At the r2SCAN level, LiLa2CuO2S2 (P-4m2) (+1.6% biaxial strain in the (100) plane) shows a static dielectric constant of 20.6.
At the r2SCAN level, LiS2Sc (P3m1) shows a static dielectric constant of 13.3.
According to PBEsol, Au2CuFrSe2 (C2/m) (-1% strain applied along the [010] axis) has a static dielectric constant of 8.8.
At the r2SCAN level, AuKO2 (Cmcm) ((001) biaxial strain, ε∥ = +1.5%, ε⊥ = 0) shows a static dielectric constant of 6.2.
At the PBEsol level, AlAs2In2P (Cm) (remark: doubtful) shows a static dielectric constant of 14.5.
At the PBEsol level, CaPdH4 (Immm) shows a static dielectric constant of 15.4.
According to PBEsol, RbBiSTe (R3m) has a static dielectric constant of 31.4.
At the PBEsol level, 15R-CSi (at a pressure of 10 GPa) shows a static dielectric constant of 10.4. Experiment gives CSi (15R, R3m) at ambient pressure a static permittivity of 9.66 (in the basal plane, 300 K).